Simulation summary

Compound & Symmetry & Method & Result \\
\hline
MnAt$_{2}$ & P-3m1, trigonal & r2SCAN+rVV10 & ΔE to next VB (same spin) 0.00 eV \\
UPdNaSe$_{3}$ & Cmcm, orthorhombic & DFT-r2SCAN & ΔE to next VB (same spin) 0.00 eV \\
CdMnIn2Cl6 & R-3 & r2SCAN+U+rVV10 & ΔE to next VB (same spin) 0.00 eV \\
Cr5O12 & Pbcn & r2SCAN+U & ΔE to next VB (same spin) 0.00 eV \\
AlYbO$_{3}$ perovskite & - & DFT-r2SCAN & ΔE to next VB (same spin) 0.00 eV; splitting between the highest spin-up and highest spin-down valence states 0.37 eV \\
MnCa$_{2}$N$_{3}$ & Cmce, orthorhombic & DFT-r2SCAN & ΔE to next VB (same spin) 0.00 eV \\
CrTl$_{2}$S$_{3}$ & C2/c, monoclinic & r2SCAN+rVV10 & ΔE to next VB (same spin) 0.17 eV \\
UPaRb$_{2}$Se$_{6}$ & Fm-3m, cubic & r2SCAN+rVV10 & ΔE to next VB (same spin) 0.00 eV \\
Ti$_{2}$Mn$_{3}$Co$_{3}$O$_{16}$ & Cm, monoclinic & r2SCAN+U & ΔE to next VB (same spin) 0.07 eV \\
UK$_{2}$CsF$_{8}$ & I4/mmm, tetragonal & r2SCAN+U & ΔE to next VB (same spin) 2.06 eV; splitting between the highest spin-up and highest spin-down valence states 2.09 eV \\
TlCmS$_{2}$ & R-3m, rhombohedral & r2SCAN+rVV10 & ΔE to next VB (same spin) 0.74 eV \\
K9Eu3Si12O32F2 & P-1 & DFT-r2SCAN & ΔE to next VB (same spin) 0.01 eV; splitting between the highest spin-up and highest spin-down valence states 0.01 eV \\
SnFeSbO$_{6}$ & P4$_{2}$nm, tetragonal & r2SCAN+U & ΔE to next VB (same spin) 0.21 eV \\
NpRb$_{2}$Cl$_{2}$F$_{4}$ & C2/m, monoclinic & r2SCAN+rVV10 & ΔE to next VB (same spin) 0.13 eV; splitting between the highest spin-up and highest spin-down valence states 1.99 eV \\
Mn$_{3}$GeI$_{8}$ & R-3m, rhombohedral & r2SCAN+U+rVV10 & ΔE to next VB (same spin) 0.07 eV \\
olivine-type Mn$_{2}$SiS$_{4}$ & Pnma, orthorhombic & DFT-r2SCAN & ΔE to next VB (same spin) 0.29 eV \\